DFT results

Ni3Cu2Zn2 [C2/m, no. 12] | DFT (r2SCAN) | σ_abs/V for a small spherical nanoparticle in water at λ = 400–700 nm 19 μm²/μm³ | σ_abs/V for a small spherical nanoparticle in water at λ = 700–1350 nm 4.7 μm²/μm³
ScRu2Si2 [I4/mmm, no. 139] | DFT (r2SCAN) | N_3d(EF) of Sc in states/(eV·Sc atom) 0.77 | N_4d(EF) of Ru in states/(eV·Ru atom) 0.50 | N_3p(EF) of Si in states/(eV·Si atom) 0.17
InSiS3 [C2/m, no. 12] | r²SCAN+rVV10 | C11 76.0 GPa | C12 16.3 GPa | C13 22.1 GPa | C22 134 GPa | C23 14.7 GPa | C33 32.3 GPa
AgIn [P21/m, no. 11] | DFT (r2SCAN) | silver 4d occupation number per atom 9.8 | occupied Ag 4d band center relative to the Fermi level -5.27 eV | indium 5s occupation number per atom 1.4 | occupied In 5s band center relative to the Fermi level -5.23 eV | indium 5p occupation number per atom 2.1 | occupied In 5p band center relative to the Fermi level -3.41 eV
Pd5Au2Bi [I4/mmm, no. 139] | DFT (r2SCAN) | palladium 4d occupation number per atom 9.4 | occupied Pd 4d band center relative to the Fermi level -2.59 eV | gold 5d occupation number per atom 9.7 | occupied Au 5d band center relative to the Fermi level -4.11 eV | bismuth 6s occupation number per atom 1.7 | occupied Bi 6s band center relative to the Fermi level -11.60 eV
Cs3TmBi2Se6 [C2/m, no. 12] | r²SCAN+rVV10 | electron effective mass m* 0.48 m0
ScTi5Ir6 [Immm] | DFT (r2SCAN) | modulus of elasticity in shear 88.1 GPa | Young's modulus E 234 GPa | ν 0.33 | volumetric mass density 13.1 g/cc | bulk modulus B 230 GPa | A^U 0.39
Sc2GeS4 [Pnma, no. 62] | DFT (r2SCAN) | electron effective mass m* 0.84 m0